Calculated properties

With DFT (PBEsol), we obtain for tetragonal ZrIr₂Ga in P4/mmm, No. 123 (remark: doubtful) an average v_F of 5.790 10⁵ m/s.

Calculations on cubic Lu₃Zr in Pm-3m, No. 221 with rev-vdW-DF2 (remark: doubtful) yield an average v_F of 2.667 10⁵ m/s.

With r2SCAN+D4, we obtain for cubic CaZn₂La in Fm-3m, No. 225 (remark: doubtful) an average v_F of 4.692 10⁵ m/s.

Calculations on tetragonal HfGaAl₂ in P4/mmm, No. 123 with optB88-vdW (remark: doubtful) yield an average v_F of 7.423 10⁵ m/s.

With r2SCAN+rVV10, we obtain for tetragonal Sc₂CuGa in P4/mmm, No. 123 (remark: doubtful) an average v_F of 3.612 10⁵ m/s.

Calculations on hexagonal GaAg₃ in P-6m2, No. 187 with LDA+SOC (remark: doubtful) yield an average v_F of 11.11 10⁵ m/s.

Calculations on hexagonal BaNi in P6₃/mmc, No. 194 with r2SCAN meta-GGA (remark: doubtful) yield an average v_F of 2.444 10⁵ m/s.

With PBEsol+D3(BJ), we obtain for monoclinic Al₂In in C2/m, No. 12 (remark: doubtful) an average v_F of 13.60 10⁵ m/s.